DFT results

r2SCAN meta-GGA predicts that K2Zn3Se4 (space group Ibam, orthorhombic) has a net magnetic moment of 0.0 μB per atom.
r²SCAN+rVV10 gives KSn3Te4 (space group Cmmm, orthorhombic) a formation energy of -0.4 eV per atom.
the study of a defect (r²SCAN, against HSE06's band edges) predicts that a Fe-on-Cu substitution (Fe_Cu) in stannite copper zinc germanium sulfide (space group I-42m, tetragonal) has a defect's formation energy in mid-gap, under the growth that favours it of 0.63 eV.
BEEF-vdW, on RPBE's structures gives a (1 0 0)-oriented surface of NiRh2S4 (space group Fd-3m, cubic) an adsorption energy of H by BEEF-vdW of 0.00 eV.
r2SCAN meta-GGA predicts that ordered BaHf0.125Ti0.875O3 (space group I4/mmm, tetragonal) has a volume of 13 Å³ per atom.
r²SCAN+U gives AlMoO4 (space group Cmmm, orthorhombic) a bulk modulus of 246 GPa.
r2SCAN meta-GGA predicts that CrSnO2 (space group R-3m) has a bulk modulus of 150 GPa.
r2SCAN meta-GGA gives BaGeSi (space group P213, cubic) a bulk modulus of 51 GPa.
r²SCAN+rVV10 gives Bi3TeS6 (space group P21/m, monoclinic) a density of 5.80 g/cm³, an energy above competing phases of 78 meV/atom, a cohesive energy of 3.12 eV/atom and a states at Fermi level of 0.04 per eV per atom.
r²SCAN+U gives La3CrTi3O12 (space group Pm, monoclinic) a volume of 12 Å³ per atom.
an optimally tuned hybrid (PBE-based, with a spin-orbit correction) gives K2ZrO3 (potassium zirconate) (space group Pnma, orthorhombic) a calculated excess of the least direct gap over the band gap, by the optimally tuned hybrid of 0.00 eV.
r²SCAN+rVV10 gives a neutral I-site vacancy (V_I) in LaAuI (space group P-3m1, trigonal) (I-rich) a formation energy of 3.0 eV.
r²SCAN+rVV10 predicts that LaCu3Ge (space group Cmcm, orthorhombic) has a mean surface energy of the equilibrium shape of 1.409 J/m², a share of the equilibrium shape on its main form of face of 23 %, a flatness of the equilibrium shape of 1.1, an elongation of the equilibrium shape of 1, a sphericity of the equilibrium shape of 0.96 and a formation energy of a 5 nm particle of -0.156 eV per atom.
r²SCAN+rVV10 gives Na4Ti5O12 (space group P-3) a shear modulus of 70 GPa and a Young's modulus of 181 GPa.
r²SCAN+rVV10 predicts that MgV2O5 (space group Cmcm, orthorhombic) has a bulk modulus of 114 GPa.
r2SCAN meta-GGA predicts that Ca3Co4Ga4 (space group I-43m, cubic) has a volume of 18 Å³ per atom.